Calculated properties

| compound | space group | functional | mean atomic volume [Å3/atom] |
|---|---|---|---|
| AgRhPtBi | F$\bar{4}$3m, no. 216 | MACE-MPA-0 (machine-learned potential) | 18 |
| ordered In0.25Ga0.25Al0.5N | P-42m, No. 111 | DFT-PBEsol | 12 |